- a-InGaZnO₄ model prepared by cooling at 3 K/ps, O atom (neighbours Ga at 1.86 Å (which has 3 O), Zn at 1.95 Å (4 O), Zn at 2.09 Å (5 O), In at 2.27 Å (6 O); 3.51 Å from the defect) at an O vacancy holding one H (charge 0; as H on metal; the missing O was bonded to 1 In, 1 Ga and 1 Zn; nearest metals Ga at 2.0 Å, In at 2.0 Å, Zn at 2.1 Å, Zn at 2.8 Å and Ga at 3.0 Å): LAK on r2SCAN geometries (remark: a learned potential made the glass; it may ionize in a larger cell; this form is never the stable one in HSE06) s-projected atomic spin population (PAW sphere) 0.005 electrons, p-electron spin moment of the atom within its PAW sphere 0.039 electrons
- α-cristobalite SiO₂(101) with 4.9 Q³ silanols/nm², Zn atom (in C2H5Zn; bonded to C, and to O of the surface) of the adsorbed product of the step O-SiMe3* + ZnEt2 → O-ZnEt* + SiMe3Et (earlier: SiMe3(NMe2) binds at O-H and loses NMe2 as HNMe2), 0.61 nm⁻² coverage: r2SCAN ΔSCF on r2SCAN+rVV10 geometries (remark: not checked against measurements; the product may have lower forms) core-level Zn 2p3/2 binding-energy shift (relative to Zn bonded to 2 C in gaseous ZnEt2) -0.26 eV, initial-state part of the Zn 2p3/2 shift (relative to Zn bonded to 2 C in gaseous ZnEt2) 0.21 eV, final-state (screening) part of the Zn 2p3/2 shift (relative to Zn bonded to 2 C in gaseous ZnEt2) -0.47 eV
- CuNiSb₂ (P3̄m1), geometry optimized at the r²SCAN level: PBEsol + Boltzmann transport with a constant relaxation time (remark: the same calculation in r2SCAN missed its lab check on Hall coefficients for a constant mean free path; the mean Hall coefficient's sign depends on the scattering that is assumed) ordinary Hall effect (OHE) coefficient in a weak a-axis magnetic field at 295 K (negative for electrons) -0.473 ×10⁻¹⁰ m³/C, ordinary part of the weak-field Hall coefficient at 295 K for H//c (RH < 0 if electron-like) 0.332 ×10⁻¹⁰ m³/C, direction-averaged ordinary low-field Hall coefficient RH at 295 K (negative for electrons) -0.204 ×10⁻¹⁰ m³/C
- Cu₂O(100) model of the Cu native oxide, with 5.6 bridging OH sites per nm², reaction O-H* + Hf(NMe2)4 → O-Hf(NMe2)3* + HNMe2 (Hf(NMe2)4 = tetrakis(dimethylamido)hafnium) at a full inhibitor layer of bis(dimethylamino)dimethylsilane (bound by SiMe2(NMe2)2 + H* → SiC4H12N* + C2H7N; 1.4 per nm²), less one molecule per cell,, 1.43 nm² surface unit cell: r2SCAN+rVV10 (remark: not checked against measurements; an unconfirmed saddle) transition-state energy relative to the separated reactants -1.51 eV, surface reaction barrier starting from the adsorbed state 0.04 eV
- gaseous Bi(vinyl)2, name: divinylbismuth: ωB97M-V without VV10//ωB97X-D3(BJ) (remark: not checked against measurements) α_iso (static, electronic) 15.5 Å3
- dissociative attachment (e + TiH → Ti⁻ + H, gas phase): ωB97M-V//ωB97X-D3(BJ) (remark: not checked against measurements) Eth (thermochemical, 0 K) 2.21 eV
- AlOs (Pm3̄m): r2SCAN with spin–orbit coupling + Boltzmann transport (remark: the same calculation in r2SCAN missed its lab check) electron mean free path at 295 K, ρλ/ρph 7.86 nm, current-weighted mean electron scattering length λ_mfp at 295 K 8.31 nm
- gas-phase reaction TiI4 + H2 → TiHI3 + HI: r2SCAN-D4//PBE0-D3(BJ) (remark: not checked against measurements) enthalpy change of the reaction at 298 K 176.4 kJ/mol
- bulk GaAs (F-43m) in which 3.12% of the arsenic sites are occupied by bismuth (impurity density 6.9×10²⁰ cm⁻³), neutral dopants in a periodic supercell, undoped r2SCAN lattice parameters, without SOC: LAK on r2SCAN geometries (remark: not checked against measurements) shift of the valence band maximum on doping, referenced to the host atomic cores 0.098 eV, remaining spectral weight at the top of the valence band 93 %, Bi character of the VBM 7.6 %, energy shift of the bottom of the conduction band on doping, with the cores of the host atoms lined up 0.004 eV, spectral weight retained by the conduction band edge 94 %, fraction of the conduction band edge state on bismuth 0.5 %
- a Si dangling bond (backed by one Ge, one O and one Si) near the interface of HfO2/SiO2 on Si0.75Ge0.25(001) strained to Si, 0.6 Å into the Si0.75Ge0.25 from interface 1, the upper (001) face of Si0.75Ge0.25 against SiO2, total charge 0, reaction: Si-H + H2O → Si-OH + H2: RPBE + transition-state theory with a kT/h prefactor (remark: one path at one site in one model; the products have a lower arrangement; not checked against measurements) log10(k_rev/s⁻¹) with zero-point energy correction at 125 °C -5.9, log10(k_rev/s⁻¹) with zero-point energy correction at 400 °C 2.0
- a-InGaZnO (In:Ga:Zn = 3:1:1), In atom (neighbours O at 2.11, 2.13, 2.16 and 2.18 Å; H at 1.96 Å; nearest metal Ga at 3.40 Å; 1.96 Å from the defect) at an O vacancy holding one H (charge 0; as H on metal; the missing O was bonded to 3 In; nearest metals In at 2.0 Å, In at 2.1 Å, In at 2.1 Å, Ga at 3.5 Å and In at 3.8 Å): LAK on r2SCAN geometries (remark: a learned potential made the glass; it may ionize in a larger cell; this form is never the stable one in HSE06) s-projected atomic spin population (PAW sphere) 0.002 electrons, p-electron spin moment of the atom within its PAW sphere 0.005 electrons, d component of the site-projected spin magnetisation (PAW sphere) 0.007 electrons
- decomposition of adsorbed SiH₃Cl to adsorbed SiH₃ and adsorbed Cl on the silicon-terminated (101̄1) face of hexagonal MoSi₂: harmonic transition-state theory on RPBE//rev-vdW-DF2 (remark: the saddle is mainly another motion than the bond's breaking; further bonds break past the saddle) log10 of the site-normalized backward rate constant in s⁻¹ at unit coverages, 300 °C 5.3, log10 γ at 300 °C, γ = reaction probability per gas-surface collision -7.7